First-principles data

With DFT-r2SCAN, we obtain for hexagonal Hg(10-10) in P63/mmc, no. 194 (11.0 Å thick film) a vacuum work function of 4.52 eV. In experiments on Hg (solid, R-3m), the work function is 4.49 eV.